Simulation summary

Sc3Pb [P63/mmc]
functional: PBEsol+SOC
DOS near E_F (about ±0.2 eV): 1.960 states/eV per atom